formula, case, method, remark, result
monoclinic HfO₂(1̄11) bearing 2.3 terminal OH and 2.3 bridging OH per nm² (hydroxylated), "reaction O-H* + TiF4 → O-TiF3* + HF (first ligand exchange), A_cell = 1.31 nm²", HSE06-D3(BJ)//r2SCAN+rVV10, r2SCAN+rVV10 missed its lab check on barriers, "activation barrier (from the adsorbed state) 0.97 eV; transition-state energy (relative to the separated reactants) -2.00 eV; reverse barrier (from the adsorbed products) 0.59 eV; overall barrier (largest rise from any state to a later one, desorption included) 0.97 eV"
Si-CH₃-terminated α-cristobalite SiO₂(101) at 4.9 groups nm⁻², "etch step (*O)3Si(CH3) + HF(g) → (*O)2SiF(CH3) + *OH (HF breaking the Si-O back bond), A_cell = 1.63 nm²", HSE06-D3(BJ)//r2SCAN+rVV10 with a ωB97M-V cluster correction, r2SCAN+rVV10 missed its lab check on barriers; a higher saddle may lie on the way; the saddle covers only a later part of the step, activation barrier (from the adsorbed state) 1.29 eV; transition-state energy (relative to the separated reactants) 0.90 eV
hydroxylated α-Al₂O₃(0001) surface with 15.3 nm⁻² of bridging OH, "reaction O-H* + (O)2TaCl3* → (O)3TaCl2* + HCl (later ligand exchange; following O-H* + TaCl5 → O-TaCl4* + HCl and then O-H* + O-TaCl4* → (O)2TaCl3* + HCl; the grafted Ta is bonded to two O and one OH of the surface), A_cell = 1.37 nm²", HSE06-D3(BJ)//r2SCAN+rVV10, r2SCAN+rVV10 missed its lab check on barriers, "activation barrier 0.97 eV; reverse barrier (from an intermediate) 0.20 eV; overall barrier (largest rise from any state to a later one, desorption included) 1.46 eV"
β-Si₃N₄(0001) slab with 6.0 OH and 6.0 NH surface sites per nm², "reaction O-H* + AlMe3 → O-AlMe2* + CH4 (first ligand exchange), A_cell = 1.50 nm²", HSE06-D3(BJ)//r2SCAN+rVV10 with a CCSD(T) cluster correction, r2SCAN+rVV10 missed its lab check on barriers, activation barrier (from the adsorbed state) 0.79 eV; transition-state energy (relative to the separated reactants) -0.42 eV; reverse barrier (from the adsorbed products) 1.92 eV
MgF₂ (110), "ligand transfer F* + SnCl4 → Cl* + SnFCl3, which hands Cl to a top Mg atom (originally bonded to 5 F), 1.58 nm² slab cell", r2SCAN+rVV10, this method missed its lab check on barriers; a higher saddle may lie on the way; a lower path may exist; the saddle may be that of another motion, activation barrier (from the adsorbed state) 0.69 eV; transition-state energy (relative to the separated reactants) -0.71 eV; reverse barrier (from the adsorbed products) 0.30 eV
H-terminated Ge(111) (one H per surface Ge atom), "etch step (*Ge)SiHF2 + HF(g) + H2O(g) → *GeH + H2O(g) + SiHF3(g) (HF breaking the last Si-Ge back bond, with H2O as the proton's relay), A_cell = 1.25 nm²", rev-vdW-DF2//r2SCAN+rVV10, r2SCAN+rVV10 missed its lab check on barriers; a lower path may exist; other bonds change too, activation barrier (from the adsorbed state) 0.91 eV; transition-state energy (relative to the separated reactants) 0.18 eV; reverse barrier (from the adsorbed products) 1.63 eV
OH-terminated anatase TiO₂(001) with 4.7 terminal OH groups per nm², "reaction O-H* + TiI4 → O-TiI3* + HI (first ligand exchange), in-plane supercell area 1.28 nm²", rev-vdW-DF2//r2SCAN+rVV10, r2SCAN+rVV10 missed its lab check on barriers; a lower path may exist; the saddle may be that of another motion, "activation barrier (from an intermediate) 0.98 eV; transition-state energy (relative to the separated reactants) -0.19 eV; reverse barrier (from an intermediate) 1.09 eV; overall barrier (largest rise from any state to a later one, desorption included) 1.18 eV"
H/Si₀.₅Ge₀.₅(100)-(2×1) at a coverage of one H on each dimer atom, "etch step (*Ge)2(*SiH)Ge• + Cl2(g) → (*Ge)2(*SiH)GeCl + Cl(g) (the dangling bond taking Cl from Cl2), A_cell = 1.22 nm²", r2SCAN+rVV10, this method missed its lab check on barriers; no saddle was found; one random arrangement of the alloy; semilocal DFT tends to lower or remove radicals' barriers; the barrier from the intact adsorbed state is unknown, activation barrier (from the start of the path) 0.00 eV
bare amorphous InGaZnO4, "reaction TiCl4 → TiCl3* + Cl* (dissociative adsorption), 1.16 nm² cell", rev-vdW-DF2//r2SCAN+rVV10, r2SCAN+rVV10 missed its lab check on barriers; a lower path may exist; one patch of a glass that a learned potential made, activation barrier (from the adsorbed state) 0.34 eV; transition-state energy (relative to the separated reactants) -2.31 eV; reverse barrier 0.33 eV
"Si(100)-(2×1), with one F on each dimer atom", "etch step (*Si)2(*SiF)SiF + HF(g) → (*Si)2SiF2 + *SiHF (HF breaking the Si-Si dimer bond), 1.18 nm² cell", RPBE//r2SCAN+rVV10, r2SCAN+rVV10 missed its lab check on barriers, activation barrier (from the adsorbed state) 1.50 eV
"3C-SiC(001)-2x1, H-covered except at the site", "reaction SiH3* → SiH2* + H* (decomposition of an adsorbed fragment; the group's H moves to a surface Si atom that is bonded to its site) at the two atoms of one dimer (Si-SiH3 and bare Si), in-plane supercell area 1.52 nm²", HSE06-D3(BJ)//r2SCAN+rVV10, r2SCAN+rVV10 missed its lab check on barriers, activation barrier 1.13 eV; reverse barrier 1.16 eV
HfSiO₄ (amorphous), "reaction Si-O + H2S → Si-SH + H-O of one molecule with one Si-O bond, for cleavage of an individual 1.63 Å Si–O bond chosen for a low-lying transition state, target Si bearing 4 O, departing O shared by 1 Si and 1 Hf, bridging angle 121°", r2SCAN on r2SCAN+rVV10 geometries, "barely checked against measurements; a learned potential made the glass; other bonds change too; probably about 0.2 eV too low, to judge by coupled cluster on molecules; the search is unsure in glasses with a metal; the highest of 2 saddles; includes the molecule's move from another atom, where it may react more easily", activation barrier (from the molecule's lowest state beside the bond) 1.61 eV